DFT results

Y8BiSb3Te4 (#166) / r2SCAN+rVV10 / quadrupole coupling size (Sb): 20.6 MHz / highest NQR line (Sb): 6.17 MHz
MgVF6 (#5) / r2SCAN+U / quadrupole coupling size (V): 13.4 MHz / highest NQR line (V): 2.87 MHz
Pd8AlSb2 (#12) / r2SCAN / quadrupole coupling size (Sb): 79.7 MHz / highest NQR line (Sb): 23.8 MHz
LaZnSbO (#166) / r2SCAN / quadrupole coupling size (Zn): 8.13 MHz / highest NQR line (Zn): 2.44 MHz / field gradient Vzz (Sb): 3.98 ×10²¹ V/m² / field gradient's asymmetry (Sb): 0.00 / quadrupole coupling size (Sb): 52.3 MHz / highest NQR line (Sb): 15.7 MHz
C19H13CoNO5 (C2/c) / r2SCAN+rVV10 / quadrupole coupling size (Co): 114 MHz / highest NQR line (Co): 24.0 MHz
BaMgZn2Si2 (#164) / r2SCAN / quadrupole coupling size (Mg): 0.364 MHz / highest NQR line (Mg): 0.109 MHz / field gradient Vzz (Zn): 8.73 ×10²¹ V/m² / field gradient's asymmetry (Zn): 0.00 / quadrupole coupling size (Zn): 25.7 MHz / highest NQR line (Zn): 7.72 MHz
ScCrO2Cl2 (#25) / r2SCAN+U+rVV10 / quadrupole coupling size (Cr): 8.55 MHz / highest NQR line (Cr): 4.40 MHz
HfZrTiNi2Pd2As4 (Pm) / r2SCAN / quadrupole coupling size (Zr): 11.1 MHz / highest NQR line (Zr): 3.13 MHz / field gradient Vzz (Ti): -1.97 ×10²¹ V/m² / field gradient's asymmetry (Ti): 0.65 / quadrupole coupling size (Ti): 11.8 MHz / highest NQR line (Ti): 2.41 MHz
Fe2NiRuP2 (Pmc21) / r2SCAN / quadrupole coupling size (Ru): 25.9 MHz / highest NQR line (Ru): 7.15 MHz
GaTa2F11 (#72) / r2SCAN / quadrupole coupling size (Ta): 3594 MHz / highest NQR line (Ta): 745 MHz
SrIn2Ga2 (I4/mmm) / r2SCAN / quadrupole coupling size (In): 53.2 MHz / highest NQR line (In): 8.87 MHz / field gradient Vzz (Ga): -5.39 ×10²¹ V/m² / field gradient's asymmetry (Ga): 0.00 / quadrupole coupling size (Ga): 22.3 MHz / highest NQR line (Ga): 11.1 MHz
Ir2CrGa (#123) / r2SCAN / quadrupole coupling size (Ga): 13.2 MHz / highest NQR line (Ga): 6.62 MHz